Computed values

* Mn3Am2Sb4S12 [C2/m]: DFT (r2SCAN) magnetic moment 0.0 Bohr magnetons per atom
* Pd9AuTe2 [P4/mmm]: DFT (r2SCAN) tellurium electric field gradient (Vzz) 1.14 ×10²¹ V/m², η of the EFG at Te 0.00
* C12H12Br2CdN4O6 [Fdd2]: r²SCAN+rVV10 ⟨q_Bader⟩(Cd) 1.19 e, ⟨q_Bader⟩(C) 0.20 e, ⟨q_Bader⟩(O) -0.53 e, ⟨q_Bader⟩(N) -0.17 e, ⟨q_Bader⟩(H) 0.12 e, ⟨q_Bader⟩(Br) -0.60 e
* Y6ZnBi2 [P-62m]: r²SCAN+rVV10 bulk resistivity times mean free path along the axis where the product is largest 108 ×10⁻¹⁶ Ω m², spin polarization P of the electric current 77 %